Relaxed structures from a DFT study of a Ga vacancy near the interface of pseudomorphic Al0.5Ga0.5N on GaN(0001)

They can include metastable forms and reference structures, such as a clean host or a free molecule. Learned potentials proposed many of the starting structures, and made any amorphous part.

A periodic cell (Al40Ga119N160, charge -1, net moment 2 μB), relaxed in r2SCAN:
319
Lattice="12.7344 0 0 0 11.0283 0 0 0 25.6158" pbc="T T T"
N -0.001 1.838 0.724
N 3.179 1.835 0.676
N 6.368 1.837 0.722
N 9.548 1.836 0.68
N 1.587 4.593 0.676
N 4.775 4.595 0.721
N 7.956 4.593 0.678
N 11.142 4.596 0.724
N 3.183 7.353 0.722
N 6.364 7.351 0.677
N 9.551 7.353 0.725
N 12.729 7.351 0.678
N 1.591 10.109 0.724
N 4.772 10.106 0.676
N 7.959 10.109 0.725
N 11.139 10.108 0.682
Ga 4.767 0.913 1.335
Ga 11.136 0.916 1.343
Ga 3.175 3.671 1.335
Ga 6.37 3.678 1.348
Ga 9.544 3.672 1.339
Ga 1.583 6.429 1.335
Ga 4.778 6.435 1.348
Ga 7.952 6.43 1.336
Ga 6.359 9.187 1.338
Ga 12.727 9.187 1.341
Ga 1.594 0.921 1.351
Ga 7.963 0.921 1.351
Ga 0.003 3.678 1.351
Ga 11.146 6.435 1.353
Ga 3.187 9.193 1.35
Ga 9.554 9.193 1.354
N 1.588 0.918 3.3
N 4.771 0.912 3.287
N 7.96 0.918 3.302
N 11.138 0.918 3.299
N 3.177 3.672 3.286
N 6.366 3.674 3.297
N 9.547 3.673 3.295
N 12.731 3.675 3.3
N 1.584 6.432 3.287
N 4.774 6.433 3.297
N 7.956 6.432 3.29
N 11.141 6.433 3.304
N 3.182 9.191 3.3
N 6.363 9.189 3.294
N 9.55 9.19 3.306
N 12.729 9.188 3.297
Ga 3.182 1.835 3.937
Ga 6.361 1.832 3.93
Ga 9.548 1.838 3.944
Ga 12.733 1.838 3.942
Ga 1.589 4.595 3.937
Ga 4.768 4.59 3.927
Ga 7.957 4.595 3.934
Ga 11.14 4.592 3.94
Ga 3.176 7.35 3.929
Ga 6.366 7.351 3.934
Ga 9.547 7.35 3.939
Ga 12.733 7.351 3.942
Ga 1.589 10.109 3.941
Ga 4.772 10.107 3.943
Ga 7.954 10.107 3.94
Ga 11.141 10.11 3.944
N 0 1.838 5.895
N 3.185 1.827 5.875
N 6.359 1.83 5.878
N 9.545 1.838 5.898
N 1.584 4.6 5.875
N 4.766 4.588 5.878
N 7.955 4.597 5.882
N 11.137 4.593 5.893
N 3.174 7.348 5.878
N 6.367 7.348 5.883
N 9.546 7.352 5.894
N 12.729 7.352 5.894
N 1.589 10.106 5.893
N 4.772 10.101 5.895
N 7.953 10.107 5.894
N 11.139 10.111 5.897
Ga 1.598 0.921 6.541
Ga 4.768 0.916 6.532
Ga 7.948 0.921 6.535
Ga 11.142 0.923 6.535
Ga 0.005 3.68 6.541
Ga 6.347 3.678 6.51
Ga 9.542 3.679 6.536
Ga 1.589 6.426 6.531
Ga 4.767 6.412 6.506
Ga 7.953 6.43 6.53
Ga 11.139 6.43 6.533
Ga 3.179 9.18 6.535
Ga 6.362 9.181 6.536
Ga 9.546 9.191 6.533
Ga 12.733 9.19 6.535
Ga 3.175 3.67 6.559
N 3.068 3.607 8.422
N 6.543 3.571 8.412
N 4.773 6.644 8.411
N 1.585 0.899 8.492
N 4.768 0.904 8.484
N 7.955 0.912 8.492
N 11.138 0.921 8.489
N 9.548 3.68 8.489
N 12.715 3.682 8.492
N 1.577 6.431 8.483
N 7.963 6.437 8.487
N 11.135 6.433 8.489
N 3.172 9.183 8.491
N 6.37 9.191 8.49
N 9.549 9.191 8.49
N 12.726 9.184 8.489
Ga 0.007 1.844 9.117
Ga 6.337 1.82 9.146
Ga 9.545 1.842 9.122
Ga 3.193 1.873 9.117
Ga 1.631 4.584 9.118
Ga 7.959 4.617 9.149
Ga 11.141 4.595 9.13
Ga 3.149 7.335 9.149
Ga 12.731 7.346 9.124
Ga 9.552 7.354 9.129
Ga 1.582 10.107 9.129
Ga 4.767 10.102 9.123
Ga 7.957 10.108 9.13
Ga 11.143 10.113 9.122
Ga 6.39 7.349 9.15
N 3.184 1.835 11.077
N 6.365 1.832 11.091
N 9.552 1.84 11.079
N 12.731 1.837 11.081
N 1.59 4.598 11.078
N 7.969 4.6 11.089
N 11.139 4.594 11.088
N 0 7.352 11.081
N 3.176 7.354 11.093
N 6.376 7.361 11.09
N 9.548 7.352 11.087
N 1.586 10.107 11.088
N 4.776 10.11 11.08
N 7.958 10.109 11.087
N 11.143 10.111 11.079
N 4.787 4.604 11.228
Ga 1.599 0.926 11.703
Ga 4.766 0.925 11.72
Ga 7.957 0.924 11.712
Ga 11.142 0.921 11.716
Ga 0.011 3.68 11.704
Ga 3.219 3.697 11.678
Ga 6.34 3.696 11.694
Ga 9.548 3.676 11.724
Ga 1.593 6.423 11.722
Ga 4.778 6.403 11.696
Ga 7.953 6.431 11.731
Ga 11.144 6.433 11.711
Ga 3.184 9.189 11.712
Ga 6.362 9.191 11.724
Ga 9.551 9.192 11.711
Ga 12.732 9.188 11.72
N 1.62 0.936 13.664
N 4.744 0.901 13.692
N 7.995 0.935 13.667
N 11.111 0.901 13.688
N 0.029 3.695 13.664
N 3.138 3.65 13.698
N 6.421 3.683 13.685
N 9.525 3.659 13.693
N 1.559 6.417 13.693
N 7.929 6.417 13.698
N 4.807 6.479 13.686
N 11.174 6.453 13.668
N 3.212 9.214 13.668
N 6.339 9.179 13.694
N 9.584 9.209 13.667
N 12.701 9.172 13.69
Ga 4.777 4.597 14.228
Ga 0.003 1.841 14.274
Al 3.182 1.845 14.262
Ga 6.37 1.842 14.278
Al 9.552 1.839 14.267
Al 1.597 4.591 14.262
Al 7.96 4.592 14.271
Ga 11.147 4.595 14.277
Al 0.002 7.352 14.267
Ga 3.188 7.355 14.279
Al 6.364 7.357 14.272
Ga 9.552 7.353 14.28
Ga 1.592 10.113 14.276
Al 4.775 10.113 14.267
Ga 7.961 10.112 14.279
Al 11.143 10.111 14.266
N 3.15 1.816 16.166
N 9.519 1.82 16.166
N 0.029 1.856 16.239
N 6.398 1.851 16.245
N 1.555 4.579 16.166
N 4.806 4.614 16.225
N 7.932 4.58 16.172
N 11.173 4.614 16.241
N 6.34 7.338 16.172
N 12.7 7.335 16.166
N 3.209 7.373 16.245
N 9.583 7.372 16.243
N 1.62 10.127 16.241
N 4.742 10.089 16.166
N 7.991 10.128 16.242
N 11.11 10.092 16.165
Al 1.596 0.923 16.799
Ga 4.767 0.915 16.802
Al 7.963 0.923 16.801
Ga 11.136 0.916 16.803
Al 0.005 3.68 16.799
Ga 3.181 3.675 16.789
Al 6.367 3.681 16.788
Ga 9.544 3.673 16.805
Ga 1.584 6.429 16.803
Al 4.779 6.432 16.788
Ga 7.953 6.431 16.806
Al 11.148 6.436 16.801
Al 3.187 9.193 16.8
Ga 6.36 9.188 16.806
Al 9.556 9.194 16.801
Ga 12.727 9.187 16.803
N 1.625 0.94 18.696
N 7.995 0.94 18.698
N 0.034 3.696 18.697
N 6.402 3.697 18.691
N 4.81 6.454 18.691
N 11.177 6.454 18.698
N 3.218 9.212 18.698
N 9.586 9.211 18.698
N 4.743 0.901 18.767
N 11.11 0.901 18.767
N 3.151 3.658 18.76
N 9.52 3.657 18.768
N 1.558 6.415 18.767
N 7.928 6.416 18.769
N 6.335 9.174 18.769
N 12.701 9.172 18.767
Ga 0.007 1.843 19.332
Al 3.179 1.838 19.328
Ga 6.374 1.845 19.328
Al 9.547 1.836 19.333
Al 1.589 4.592 19.328
Ga 4.782 4.6 19.325
Al 7.953 4.592 19.329
Ga 11.15 4.6 19.333
Al 6.361 7.35 19.329
Ga 3.192 7.356 19.328
Ga 9.558 7.357 19.334
Al 12.73 7.35 19.332
Ga 1.599 10.114 19.332
Al 4.77 10.108 19.332
Ga 7.966 10.114 19.333
Al 11.138 10.107 19.332
N 3.147 1.818 21.223
N 9.515 1.817 21.226
N 1.555 4.574 21.223
N 7.923 4.574 21.224
N 6.33 7.332 21.224
N 12.697 7.332 21.226
N 4.739 10.089 21.225
N 11.106 10.089 21.226
N 0.03 1.856 21.295
N 6.398 1.857 21.294
N 4.806 4.613 21.292
N 11.173 4.614 21.296
N 3.214 7.37 21.293
N 9.582 7.371 21.297
N 1.622 10.128 21.295
N 7.99 10.127 21.297
Al 1.595 0.922 21.863
Ga 4.766 0.915 21.86
Al 7.962 0.922 21.864
Ga 11.133 0.914 21.864
Al 0.004 3.679 21.863
Ga 3.174 3.671 21.86
Al 6.37 3.679 21.862
Ga 9.541 3.671 21.862
Ga 1.582 6.428 21.861
Al 4.779 6.435 21.861
Ga 7.949 6.428 21.861
Al 11.146 6.436 21.865
Al 3.187 9.193 21.862
Ga 6.357 9.185 21.862
Al 9.554 9.193 21.865
Ga 12.725 9.185 21.863
N 1.626 0.94 23.757
N 4.74 0.899 23.82
N 7.994 0.94 23.759
N 11.107 0.898 23.822
N 0.034 3.696 23.758
N 3.148 3.656 23.819
N 6.402 3.697 23.757
N 9.515 3.656 23.821
N 1.555 6.413 23.82
N 7.923 6.413 23.821
N 4.81 6.454 23.756
N 11.177 6.454 23.759
N 3.218 9.211 23.757
N 6.332 9.17 23.821
N 9.586 9.211 23.76
N 12.698 9.17 23.822
Ga 0.004 1.841 24.39
Al 3.179 1.836 24.396
Ga 6.371 1.841 24.389
Al 9.547 1.836 24.399
Al 1.587 4.593 24.396
Ga 4.779 4.598 24.388
Al 7.955 4.593 24.397
Ga 11.146 4.598 24.39
Ga 3.187 7.355 24.388
Al 6.363 7.35 24.397
Ga 9.555 7.355 24.391
Al 12.73 7.351 24.398
Ga 1.595 10.112 24.39
Al 4.771 10.107 24.396
Ga 7.963 10.112 24.391
Al 11.138 10.107 24.4

A periodic cell (Al40Ga119N160, charge +2, net moment 1 μB), relaxed in r2SCAN:
319
Lattice="12.7344 0 0 0 11.0283 0 0 0 25.6158" pbc="T T T"
N 0.002 1.839 0.724
N 3.182 1.837 0.68
N 6.37 1.838 0.725
N 9.551 1.836 0.679
N 1.591 4.593 0.68
N 4.778 4.596 0.726
N 7.959 4.593 0.68
N 11.145 4.596 0.723
N 3.186 7.353 0.725
N 6.366 7.351 0.68
N 9.554 7.353 0.723
N 12.732 7.352 0.679
N 1.593 10.11 0.724
N 4.775 10.107 0.678
N 7.962 10.109 0.723
N 11.142 10.108 0.68
Ga 1.599 0.921 1.341
Ga 4.774 0.914 1.326
Ga 7.97 0.92 1.34
Ga 11.141 0.915 1.331
Ga 0.008 3.678 1.34
Ga 3.181 3.672 1.328
Ga 6.377 3.678 1.339
Ga 9.551 3.671 1.328
Ga 1.588 6.43 1.326
Ga 4.784 6.437 1.339
Ga 7.959 6.43 1.325
Ga 11.152 6.436 1.342
Ga 3.192 9.194 1.34
Ga 6.366 9.188 1.327
Ga 9.56 9.193 1.342
Ga 12.732 9.187 1.33
N 1.591 0.92 3.297
N 4.772 0.915 3.287
N 7.963 0.919 3.296
N 11.14 0.919 3.292
N 0 3.677 3.297
N 3.181 3.675 3.294
N 6.369 3.677 3.3
N 9.55 3.674 3.289
N 1.585 6.434 3.286
N 4.776 6.436 3.3
N 7.959 6.434 3.286
N 11.143 6.435 3.298
N 3.184 9.194 3.296
N 6.365 9.191 3.289
N 9.553 9.192 3.299
N 12.731 9.19 3.292
Ga 3.181 1.833 3.922
Ga 6.364 1.831 3.917
Ga 9.549 1.839 3.932
Ga 12.729 1.838 3.929
Ga 1.585 4.599 3.922
Ga 4.772 4.595 3.911
Ga 7.963 4.599 3.921
Ga 11.138 4.596 3.928
Ga 3.173 7.356 3.917
Ga 6.371 7.356 3.921
Ga 9.548 7.353 3.928
Ga 12.73 7.355 3.931
Ga 1.586 10.11 3.928
Ga 4.773 10.108 3.931
Ga 7.956 10.109 3.927
Ga 11.14 10.111 3.933
N 0 1.84 5.886
N 3.186 1.833 5.878
N 6.364 1.829 5.873
N 9.549 1.84 5.888
N 1.589 4.601 5.877
N 4.776 4.595 5.893
N 7.964 4.6 5.875
N 11.142 4.597 5.885
N 3.175 7.354 5.872
N 6.373 7.353 5.875
N 9.55 7.353 5.885
N 12.733 7.354 5.887
N 1.59 10.111 5.885
N 4.774 10.106 5.888
N 7.958 10.108 5.884
N 11.142 10.112 5.887
Ga 1.592 0.919 6.521
Ga 4.777 0.915 6.519
Ga 7.96 0.917 6.519
Ga 11.144 0.921 6.524
Ga 0 3.678 6.52
Ga 3.184 3.677 6.482
Ga 6.371 3.672 6.478
Ga 9.553 3.677 6.52
Ga 1.589 6.436 6.519
Ga 4.774 6.437 6.478
Ga 7.963 6.435 6.518
Ga 11.142 6.435 6.523
Ga -0.001 9.193 6.523
Ga 3.18 9.19 6.52
Ga 6.37 9.189 6.52
Ga 9.553 9.191 6.523
N 2.991 3.565 8.407
N 6.57 3.554 8.402
N 4.77 6.67 8.402
N 1.587 0.917 8.479
N 4.775 0.906 8.477
N 7.964 0.911 8.478
N 11.143 0.922 8.478
N 9.557 3.676 8.476
N 12.728 3.678 8.479
N 1.58 6.439 8.477
N 7.967 6.437 8.476
N 11.141 6.435 8.479
N 3.174 9.197 8.479
N 6.371 9.194 8.477
N 9.553 9.191 8.479
N 12.729 9.193 8.476
Ga 3.194 1.793 9.145
Ga 6.358 1.787 9.144
Ga 9.553 1.839 9.12
Ga 12.729 1.839 9.124
Ga 1.558 4.628 9.145
Ga 7.993 4.626 9.142
Ga 11.14 4.602 9.126
Ga 3.133 7.367 9.145
Ga 6.411 7.364 9.143
Ga 9.559 7.359 9.125
Ga 12.722 7.362 9.123
Ga 1.577 10.108 9.126
Ga 4.774 10.095 9.123
Ga 7.967 10.104 9.126
Ga 11.142 10.115 9.12
N 3.183 1.828 11.079
N 6.363 1.824 11.082
N 9.551 1.84 11.07
N 12.73 1.838 11.076
N 1.584 4.601 11.079
N 7.967 4.6 11.076
N 11.138 4.596 11.076
N 9.546 7.35 11.077
N -0.001 7.353 11.072
N 3.169 7.355 11.082
N 6.375 7.357 11.077
N 1.583 10.107 11.076
N 4.775 10.108 11.072
N 7.958 10.105 11.076
N 11.142 10.111 11.07
N 4.769 4.591 11.329
Ga 1.58 0.913 11.719
Ga 4.771 0.911 11.739
Ga 7.969 0.912 11.718
Ga 11.139 0.916 11.724
Ga 3.134 3.648 11.737
Ga 6.41 3.649 11.717
Ga 9.557 3.671 11.729
Ga 12.723 3.674 11.719
Ga 1.58 6.435 11.739
Ga 7.961 6.435 11.738
Ga 11.142 6.435 11.717
Ga 4.773 6.484 11.718
Ga 3.178 9.201 11.72
Ga 6.368 9.198 11.73
Ga 9.554 9.19 11.716
Ga 12.726 9.188 11.726
N 1.619 0.935 13.663
N 4.742 0.898 13.691
N 7.99 0.935 13.662
N 11.109 0.901 13.683
N 0.027 3.694 13.662
N 3.141 3.651 13.696
N 6.402 3.689 13.667
N 9.518 3.657 13.685
N 1.557 6.415 13.691
N 7.927 6.415 13.69
N 4.804 6.458 13.668
N 11.172 6.451 13.662
N 3.212 9.209 13.663
N 6.335 9.172 13.686
N 9.581 9.208 13.661
N 12.7 9.171 13.685
Al 3.179 1.829 14.281
Ga 6.368 1.83 14.292
Al 9.55 1.837 14.275
Ga 12.732 1.838 14.289
Al 1.582 4.596 14.281
Ga 4.774 4.594 14.284
Al 7.963 4.596 14.278
Ga 11.141 4.596 14.29
Ga 3.177 7.356 14.293
Al 6.37 7.355 14.279
Ga 9.553 7.354 14.29
Al 12.729 7.353 14.277
Ga 1.588 10.108 14.29
Al 4.773 10.105 14.278
Ga 7.961 10.108 14.289
Al 11.14 10.109 14.274
N 3.148 1.816 16.169
N 9.516 1.818 16.165
N 0.027 1.854 16.241
N 6.395 1.853 16.242
N 1.556 4.575 16.169
N 4.803 4.611 16.236
N 7.924 4.575 16.166
N 11.17 4.611 16.241
N 6.333 7.332 16.167
N 12.699 7.332 16.167
N 3.211 7.368 16.242
N 9.579 7.368 16.241
N 1.619 10.125 16.241
N 4.74 10.088 16.167
N 7.987 10.125 16.241
N 11.108 10.089 16.165
Al 1.593 0.92 16.811
Ga 4.765 0.912 16.816
Al 7.963 0.92 16.81
Ga 11.132 0.913 16.813
Al 0.001 3.677 16.811
Ga 3.173 3.67 16.814
Al 6.37 3.678 16.809
Ga 9.541 3.669 16.814
Ga 1.58 6.428 16.816
Al 4.778 6.434 16.809
Ga 7.95 6.428 16.815
Al 11.145 6.435 16.81
Al 3.186 9.193 16.811
Ga 6.358 9.185 16.815
Al 9.554 9.192 16.809
Ga 12.723 9.185 16.814
N 1.625 0.938 18.702
N 7.992 0.938 18.701
N 0.033 3.695 18.702
N 6.4 3.695 18.7
N 4.809 6.452 18.7
N 11.176 6.452 18.701
N 3.217 9.209 18.702
N 9.584 9.209 18.701
N 4.742 0.899 18.771
N 11.109 0.899 18.77
N 3.15 3.656 18.77
N 9.517 3.656 18.77
N 1.558 6.414 18.771
N 7.925 6.413 18.77
N 6.334 9.17 18.771
N 12.701 9.171 18.771
Ga 0.005 1.841 19.338
Al 3.178 1.834 19.337
Ga 6.373 1.841 19.338
Al 9.545 1.834 19.337
Al 1.586 4.591 19.337
Ga 4.781 4.598 19.338
Al 7.953 4.591 19.337
Ga 11.148 4.598 19.338
Al 6.361 7.348 19.337
Al 12.728 7.349 19.338
Ga 3.19 7.355 19.338
Ga 9.557 7.356 19.338
Ga 1.597 10.112 19.338
Al 4.77 10.105 19.338
Ga 7.965 10.112 19.338
Al 11.137 10.106 19.337
N 3.147 1.817 21.231
N 9.515 1.816 21.231
N 1.556 4.573 21.231
N 7.923 4.573 21.231
N 6.331 7.33 21.231
N 12.698 7.331 21.231
N 4.739 10.088 21.231
N 11.106 10.088 21.23
N 0.03 1.855 21.301
N 6.397 1.855 21.301
N 4.806 4.612 21.301
N 11.173 4.612 21.301
N 3.214 7.369 21.301
N 9.581 7.369 21.301
N 1.622 10.126 21.301
N 7.989 10.126 21.301
Al 1.595 0.92 21.863
Ga 4.766 0.913 21.861
Al 7.963 0.92 21.863
Ga 11.133 0.913 21.861
Al 0.003 3.677 21.863
Ga 3.174 3.67 21.861
Al 6.371 3.677 21.863
Ga 9.541 3.67 21.861
Ga 1.582 6.427 21.861
Al 4.779 6.434 21.863
Ga 7.95 6.427 21.861
Al 11.146 6.434 21.862
Al 3.187 9.191 21.863
Ga 6.358 9.184 21.861
Al 9.554 9.191 21.863
Ga 12.725 9.184 21.861
N 1.626 0.939 23.763
N 4.74 0.899 23.826
N 7.994 0.939 23.763
N 11.107 0.898 23.825
N 0.035 3.696 23.763
N 3.148 3.656 23.826
N 6.402 3.696 23.764
N 9.516 3.656 23.826
N 1.556 6.413 23.826
N 7.924 6.413 23.826
N 4.81 6.453 23.764
N 11.177 6.453 23.762
N 3.218 9.21 23.762
N 6.332 9.17 23.825
N 9.586 9.21 23.762
N 12.699 9.17 23.825
Ga 0.003 1.84 24.38
Al 3.18 1.836 24.39
Ga 6.371 1.839 24.38
Al 9.548 1.836 24.389
Al 1.588 4.593 24.39
Ga 4.778 4.596 24.381
Al 7.956 4.593 24.39
Ga 11.145 4.597 24.379
Ga 3.186 7.354 24.38
Al 6.364 7.35 24.389
Ga 9.554 7.354 24.379
Al 12.73 7.351 24.389
Ga 1.594 10.111 24.38
Al 4.772 10.107 24.388
Ga 7.962 10.11 24.379
Al 11.139 10.108 24.39

A periodic cell (Al40Ga119N160, net moment 3 μB), relaxed in r2SCAN:
319
Lattice="12.7344 0 0 0 11.0283 0 0 0 25.6158" pbc="T T T"
N 0.001 1.839 0.728
N 3.181 1.836 0.681
N 6.369 1.838 0.727
N 9.549 1.837 0.682
N 1.589 4.594 0.681
N 4.776 4.596 0.727
N 7.957 4.594 0.681
N 11.144 4.597 0.728
N 3.184 7.354 0.727
N 6.365 7.352 0.681
N 9.553 7.354 0.727
N 12.731 7.352 0.682
N 1.592 10.11 0.728
N 4.773 10.108 0.68
N 7.96 10.11 0.727
N 11.14 10.109 0.683
Ga 4.769 0.915 1.336
Ga 11.136 0.917 1.34
Ga 3.177 3.673 1.335
Ga 6.372 3.679 1.347
Ga 9.545 3.673 1.338
Ga 1.585 6.431 1.335
Ga 4.78 6.437 1.347
Ga 7.954 6.431 1.335
Ga 3.188 9.194 1.349
Ga 6.361 9.188 1.337
Ga 12.728 9.188 1.339
Ga 1.596 0.922 1.35
Ga 7.964 0.922 1.35
Ga 0.004 3.679 1.35
Ga 11.147 6.437 1.351
Ga 9.555 9.194 1.351
N 1.592 0.92 3.304
N 4.772 0.915 3.294
N 7.961 0.92 3.304
N 11.14 0.919 3.299
N 0 3.677 3.304
N 3.18 3.674 3.295
N 6.369 3.676 3.302
N 9.549 3.675 3.297
N 1.587 6.433 3.293
N 4.776 6.435 3.302
N 7.958 6.433 3.293
N 11.143 6.434 3.305
N 3.184 9.192 3.304
N 6.365 9.19 3.296
N 9.552 9.192 3.306
N 12.731 9.19 3.298
Ga -0.001 1.838 3.936
Ga 3.184 1.836 3.932
Ga 6.365 1.835 3.929
Ga 9.55 1.839 3.939
Ga 1.591 4.597 3.932
Ga 4.774 4.594 3.921
Ga 7.96 4.597 3.932
Ga 11.141 4.595 3.935
Ga 0 7.353 3.937
Ga 3.18 7.352 3.928
Ga 6.369 7.353 3.931
Ga 9.549 7.352 3.933
Ga 1.59 10.109 3.935
Ga 4.776 10.108 3.938
Ga 7.957 10.109 3.935
Ga 11.143 10.111 3.938
N 0.001 1.84 5.894
N 3.187 1.835 5.886
N 6.362 1.835 5.884
N 9.548 1.84 5.896
N 1.592 4.599 5.886
N 4.775 4.594 5.885
N 7.959 4.599 5.885
N 11.142 4.596 5.893
N 3.179 7.349 5.883
N 6.37 7.35 5.885
N -0.001 7.354 5.894
N 9.55 7.354 5.892
N 1.592 10.109 5.893
N 4.775 10.104 5.895
N 7.957 10.109 5.893
N 11.142 10.112 5.895
Ga 1.595 0.921 6.528
Ga 4.775 0.916 6.525
Ga 7.953 0.921 6.528
Ga 11.142 0.923 6.528
Ga 0.002 3.679 6.528
Ga 3.193 3.681 6.514
Ga 6.357 3.68 6.515
Ga 9.546 3.679 6.528
Ga 1.591 6.433 6.525
Ga 4.774 6.422 6.513
Ga 7.959 6.433 6.525
Ga 11.141 6.434 6.526
Ga -0.001 9.192 6.527
Ga 3.182 9.184 6.528
Ga 6.367 9.185 6.528
Ga 9.55 9.192 6.527
N 3.024 3.583 8.425
N 6.523 3.583 8.428
N 4.773 6.616 8.426
N 1.589 0.913 8.488
N 4.774 0.903 8.484
N 7.96 0.913 8.488
N 11.142 0.924 8.485
N 9.555 3.681 8.485
N 12.728 3.68 8.488
N 1.58 6.438 8.483
N 7.968 6.438 8.483
N 11.141 6.436 8.486
N 3.174 9.189 8.488
N 6.374 9.191 8.486
N 9.553 9.192 8.486
N 12.729 9.192 8.484
Ga 0 1.841 9.12
Ga 3.199 1.817 9.136
Ga 6.349 1.817 9.137
Ga 9.548 1.843 9.117
Ga 1.584 4.618 9.136
Ga 7.965 4.617 9.135
Ga 11.139 4.6 9.124
Ga 3.156 7.345 9.139
Ga 6.391 7.347 9.135
Ga 9.554 7.356 9.123
Ga 12.727 7.358 9.12
Ga 1.584 10.106 9.124
Ga 4.775 10.095 9.119
Ga 7.962 10.107 9.124
Ga 11.142 10.115 9.119
N 3.183 1.828 11.08
N 6.364 1.825 11.085
N 9.552 1.84 11.074
N 12.73 1.838 11.08
N 1.583 4.6 11.08
N 7.968 4.6 11.08
N 11.138 4.596 11.082
N -0.001 7.354 11.076
N 3.171 7.356 11.086
N 6.376 7.358 11.08
N 9.548 7.351 11.082
N 1.584 10.106 11.082
N 4.776 10.108 11.076
N 7.958 10.107 11.082
N 11.143 10.111 11.075
N 4.771 4.593 11.253
Ga 1.587 0.916 11.711
Ga 4.772 0.914 11.727
Ga 7.963 0.917 11.71
Ga 11.139 0.918 11.718
Ga 3.166 3.666 11.702
Ga 6.379 3.668 11.689
Ga 9.551 3.674 11.721
Ga 12.729 3.676 11.711
Ga 1.585 6.433 11.728
Ga 4.775 6.448 11.69
Ga 7.957 6.433 11.727
Ga 11.142 6.435 11.711
Ga 3.181 9.195 11.711
Ga 6.366 9.193 11.722
Ga 9.552 9.191 11.71
Ga 12.729 9.188 11.721
N 1.619 0.935 13.663
N 4.742 0.899 13.689
N 7.991 0.936 13.663
N 11.11 0.901 13.685
N 0.028 3.694 13.663
N 3.142 3.652 13.687
N 6.405 3.689 13.661
N 9.52 3.658 13.686
N 1.557 6.415 13.69
N 7.928 6.416 13.69
N 4.805 6.461 13.662
N 11.172 6.452 13.664
N 3.212 9.21 13.664
N 6.336 9.174 13.687
N 9.582 9.208 13.663
N 12.7 9.172 13.687
Ga -0.001 1.839 14.28
Al 3.18 1.836 14.268
Ga 6.368 1.838 14.279
Al 9.55 1.838 14.268
Al 1.589 4.594 14.268
Ga 4.775 4.595 14.259
Al 7.959 4.594 14.267
Ga 11.142 4.596 14.281
Ga 3.183 7.354 14.28
Al 6.366 7.354 14.267
Ga 9.552 7.353 14.282
Al 12.732 7.353 14.27
Ga 1.59 10.11 14.281
Al 4.774 10.108 14.27
Ga 7.96 10.11 14.281
Al 11.141 10.11 14.268
N 3.149 1.817 16.163
N 9.517 1.819 16.163
N 0.028 1.855 16.238
N 6.396 1.854 16.238
N 1.556 4.576 16.163
N 4.804 4.612 16.228
N 7.926 4.576 16.162
N 11.171 4.612 16.239
N 6.333 7.333 16.163
N 12.699 7.333 16.164
N 3.211 7.369 16.238
N 9.579 7.37 16.239
N 1.619 10.126 16.239
N 4.741 10.089 16.164
N 7.988 10.126 16.239
N 11.108 10.09 16.163
Al 1.594 0.922 16.803
Ga 4.766 0.914 16.807
Al 7.962 0.922 16.803
Ga 11.133 0.914 16.808
Al 0.003 3.678 16.804
Ga 3.176 3.672 16.803
Al 6.368 3.679 16.798
Ga 9.541 3.671 16.808
Ga 1.582 6.428 16.807
Al 4.778 6.434 16.798
Ga 7.949 6.428 16.807
Al 11.145 6.436 16.804
Al 3.186 9.192 16.803
Ga 6.358 9.185 16.808
Al 9.554 9.193 16.804
Ga 12.725 9.186 16.808
N 1.625 0.939 18.697
N 7.993 0.939 18.696
N 0.033 3.696 18.697
N 6.4 3.696 18.693
N 4.809 6.453 18.694
N 11.176 6.453 18.698
N 3.217 9.21 18.697
N 9.585 9.21 18.697
N 4.742 0.9 18.766
N 11.109 0.9 18.767
N 3.151 3.658 18.764
N 9.517 3.657 18.767
N 1.558 6.414 18.766
N 7.926 6.414 18.766
N 6.334 9.171 18.767
N 12.701 9.172 18.767
Ga 0.006 1.842 19.337
Al 3.178 1.836 19.334
Ga 6.373 1.843 19.335
Al 9.545 1.835 19.336
Al 1.587 4.592 19.334
Ga 4.782 4.599 19.334
Al 7.953 4.592 19.334
Ga 11.149 4.599 19.337
Al 6.361 7.349 19.334
Al 12.729 7.349 19.336
Ga 3.19 7.356 19.335
Ga 9.557 7.356 19.337
Ga 1.598 10.114 19.337
Al 4.77 10.107 19.335
Ga 7.965 10.114 19.337
Al 11.137 10.107 19.336
N 3.147 1.818 21.226
N 9.514 1.817 21.227
N 1.555 4.574 21.226
N 7.922 4.574 21.226
N 6.33 7.331 21.226
N 12.698 7.332 21.227
N 4.739 10.089 21.227
N 11.106 10.089 21.228
N 0.03 1.856 21.297
N 6.397 1.856 21.297
N 4.806 4.613 21.296
N 11.173 4.613 21.297
N 3.214 7.37 21.297
N 9.581 7.37 21.297
N 1.622 10.127 21.297
N 7.989 10.127 21.297
Al 1.595 0.922 21.867
Ga 4.765 0.914 21.865
Al 7.962 0.922 21.867
Ga 11.133 0.914 21.866
Al 0.003 3.679 21.867
Ga 3.174 3.671 21.865
Al 6.37 3.679 21.866
Ga 9.541 3.671 21.866
Ga 1.582 6.428 21.866
Al 4.779 6.436 21.866
Ga 7.949 6.428 21.865
Al 11.146 6.436 21.867
Al 3.187 9.193 21.867
Ga 6.357 9.185 21.865
Al 9.554 9.193 21.867
Ga 12.724 9.185 21.866
N 1.627 0.94 23.761
N 4.74 0.899 23.824
N 7.994 0.94 23.761
N 11.107 0.899 23.825
N 0.035 3.697 23.761
N 3.148 3.656 23.824
N 6.402 3.697 23.761
N 9.516 3.656 23.824
N 1.556 6.413 23.824
N 7.924 6.413 23.824
N 4.811 6.454 23.761
N 11.178 6.454 23.761
N 3.218 9.211 23.761
N 6.332 9.17 23.824
N 9.586 9.211 23.762
N 12.699 9.171 23.825
Ga 0.004 1.841 24.392
Al 3.18 1.836 24.399
Ga 6.372 1.841 24.391
Al 9.547 1.836 24.4
Al 1.588 4.593 24.399
Ga 4.78 4.598 24.391
Al 7.956 4.593 24.399
Ga 11.147 4.598 24.392
Ga 3.188 7.355 24.391
Al 6.364 7.351 24.399
Ga 9.555 7.356 24.392
Al 12.73 7.351 24.399
Ga 1.596 10.112 24.392
Al 4.772 10.107 24.398
Ga 7.963 10.112 24.392
Al 11.139 10.108 24.401
